First-principles data

PBE+D3(BJ) run on monoclinic ordered BiSbSe1.5TeS0.5 in #8 finished: enthalpy of mixing ΔH_mix from the Cm end members Bi2Sb2Se3Te3 and Bi2Sb2Se3S3 = 19.34 meV atom⁻¹